Computed values

The Si_Ga defect in ruthenium gallium boride (Ru₂GaB) in P2₁/m (1 out of 8) was studied in HSE03, where its DOS within ~0.4 eV of E_F equals 0.308 states/eV per atom. In₂TeMoO₈ in Cmmm was studied in GAM (remark: doubtful: the gap is so narrow that the bands may be crossed or inverted), where its computed bandgap equals 0.02 eV. the (1 1 0) intermetallic ZrRhCuIn surface in F4̄3m (slab thickness = 11.3 Å) was studied in HSE06, where its work function equals 3.99 eV. The W_Ti defect (site 2 of 2) in titanium tin carbide (Ti₃SnC) in C2/m (1 out of 18) was studied in HSE06, where its substitution energy E_sub equals 1.60 eV. The Pb_In defect (site 1 of 2) in yttrium indium oxide (Y₉In₃O₂) in P3̄m1 (1 out of 6) was studied in LDA (remark: doubtful: it includes the strain energy of another functional's geometry), where its substitution energy E_sub equals 0.06 eV. Within PBEsol, the (1 1 0) surface plane of magnesium mercury telluride (MgHgTe₂) in I4̄2d (slab thickness = 11.4 Å) is found to have an IP of 5.35 eV. Within HSE06, the (1 1 0) surface plane of indium titanium oxide (In₂Ti₂O₇) in C2/m (slab thickness = 10.4 Å) is found to have a computed bandgap of 4.53 eV. Within MS0, the V_W× defect in intermetallic HfWZn₄ in F4̄3m (24-atom supercell, referenced to the pure elements) (remark: doubtful: it includes the strain energy of another functional's geometry) is found to have an E_form of 1.18 eV. intermetallic Fe₃Ru₅Co₂Ni₄ in Amm2 was studied in BEEF-vdW (remark: doubtful: it includes the strain energy of another functional's geometry), where its formation enthalpy equals 0.14 eV/atom. Within HSE06, the (1 0 1) intermetallic Sc₅IrNi₄ surface in P4/mmm (slab thickness = 9.2 Å) is found to have a DOS within ~0.2 eV of E_F of 0.444 states/eV per atom. The Zr_Mg defect in zincblende magnesium telluride (1 out of 16) was studied in PBEsol+SOC, where its computed widest gap in the density of states around E_F equals 1.904 eV and its computed HOMO-LUMO energy gap ΔE_HL equals 0.122 eV. Measurements on undoped MgTe (zincblende, F-43m) find a band gap of 3.4 eV (direct, low temperature). Within MACE-MPA-0 (machine-learned potential), the (1 0 0) surface plane of zirconium titanium silicide (ZrTiSi₂) in Pmn2₁ (slab thickness = 7.4 Å) is found to have a surface energy of 1.87 J/m2. The (0 1 0) surface plane of zirconium indium antimonide (ZrInSb₂) in Amm2 (slab thickness = 4.0 Å) was studied in r²SCAN, where its work function equals 4.77 eV. Rh3Ni in I4/mmm was studied in HISS, where its DOS within ~0.4 eV of E_F equals 0.593 states/eV per atom, its spin polarisation near the Fermi level equals -16.13 % and its maximum local spin moment equals 1.150 μ_B. Within HSE06, the (001) surface of FeZn2 in Cmcm (10.5 Å film) is found to have a net magnetization of 0.98 μB per atom. The Cd_Sr defect in strontium copper oxide (SrCu₂O₃) in Cmmm (1 out of 6) was studied in BLYP, where its DOS within ~0.4 eV of E_F equals 0.337 states/eV per atom.